Ag2CoSiTe4 (I-42m), +0.8% biaxial strain in the (001) plane
functional: PET-OMat-S (machine-learned potential)
average volume per atom: 29.7 Å³ per atom

Ti6CdSn (Pmm2)
functional: LDA
average DOS within approximately ±0.2 eV of the Fermi level: 1.032 states/eV per atom

AuAlSnSe4 (C2), I-4 order
functional: PBEsol
average volume per atom: 25.7 Å³ per atom

HfMo2CrN4 (P3m1)
functional: LDA
average DOS within approximately ±0.2 eV of the Fermi level: 0.498 states/eV per atom
spin polarization around the Fermi energy: 19.64 %
maximum site-projected spin moment: 1.332 Bohr magnetons

CdSnSTe (P2/m)
functional: AM05
remark: doubtful: it includes the strain energy of another functional's geometry
enthalpy of formation: -0.36 eV/atom

Se (C2/c), at 2 GPa
functional: rev-vdW-DF2
longest Se–neighbour distance in the first coordination sphere: 2.444 angstrom
ΔV/V: -11.82 %

Bi2SbS2 (C2/m)
functional: HSE06
average volume per atom: 28.7 Å³ per atom

Cs2K4I5Br (Amm2), +3.6% shear strain between [001] and [010]
functional: PET-OMat-S+D3(BJ) (machine-learned potential)
E(ε) − E(0): 0.443 meV per atom
shear stress: 0.086 GPa

BaMgAsH (P4/nmm)
functional: r2SCAN
average volume per atom: 23.1 Å³ per atom

La2OsFeSi4 (Amm2)
functional: PET-OMat-S (machine-learned potential)
shear modulus (VRH average): 70.62 GPa
isotropic Young's modulus in the Voigt–Reuss–Hill (VRH) scheme: 174.1 GPa
Poisson's ratio from the Hill-averaged bulk and shear moduli: 0.233
polycrystalline longitudinal elastic wave velocity v_l: 5.359 km s⁻¹
transverse wave speed c_T in a polycrystalline solid: 3.163 km s⁻¹
elastic-constant Debye temperature T_D: 393.0 K

MgCdScN (P21/m), Pm order with 56% unlike pairs
functional: LDA
remark: doubtful: it includes the strain energy of another functional's geometry
ΔE relative to the P2/m configuration: 3.326 meV per atom

HgMn2GeO6 (R3)
functional: PBEsol
remark: doubtful: the gap is so narrow that the bands may be inverted
hole eff. mass (directional harmonic avg.): 1.937 m0